Simulation summary

PET-OMAD-S (machine-learned potential) gives GaAl₃Mg₂Ge₂N₈ (Cm, no. 8) a speed of sound (shear waves, polycrystal) of 4.647 km/s and a θD^el of 685.3 K.
DFT (PBEsol) gives ScCo2Zn (Cmcm) a speed of sound (shear waves, polycrystal) of 2.951 km/s and a θD^el of 421.0 K.
PET-OMat-S+D3(BJ) (machine-learned potential) predicts that TiRb₂Br₂Cl₄ (I4/mmm, no. 139) has a speed of sound (shear waves, polycrystal) of 1.480 km/s and a θD^el of 160.1 K.
SevenNet-0 (machine-learned potential) predicts that IrAgRu₁₀Mo₂W₂ (Imm2, no. 44) has a speed of sound (shear waves, polycrystal) of 2.121 km/s and a θD^el of 291.3 K.
PET-OMat-S (machine-learned potential) gives PbSnPd₄Sc₄ (P4/m, no. 83) a speed of sound (shear waves, polycrystal) of 2.183 km/s and a θD^el of 269.7 K.
DFT (PBEsol) predicts that Ni₂PdCo₂ (I4/mmm, no. 139) has a speed of sound (shear waves, polycrystal) of 3.288 km/s and a θD^el of 486.1 K.
MACE-MPA-0 (machine-learned potential) gives Ga₄In₃ScO₁₂ (C2/m, no. 12) a speed of sound (shear waves, polycrystal) of 3.424 km/s and a θD^el of 500.1 K.
PET-OMat-S (machine-learned potential) gives NbTa₃Ru₄C₆ (P1, no. 1) a speed of sound (shear waves, polycrystal) of 3.113 km/s and a θD^el of 449.5 K.
PET-OMat-S (machine-learned potential) gives Sn₄La₄ZnMg₃ (C2/m, no. 12) a speed of sound (shear waves, polycrystal) of 2.345 km/s and a θD^el of 253.7 K.
BLYP+D3(BJ) predicts that Cs₂NH₅ (Cm, no. 8) (remark: doubtful: it relaxed to a cell whose proportions differ from the given one's by over 8%) has a speed of sound (shear waves, polycrystal) of 1.112 km/s and a θD^el of 138.1 K.
DFT (r2SCAN) predicts that Cd₂ZnMgLi₄As₄ (I4̄2m, no. 121) has a speed of sound (shear waves, polycrystal) of 2.888 km/s and a θD^el of 353.1 K.
MACE-MPA-0 (machine-learned potential) predicts that Ni₁₆Rh₃IrW₄ (P4̄3m, no. 215) has a speed of sound (shear waves, polycrystal) of 3.285 km/s and a θD^el of 477.2 K.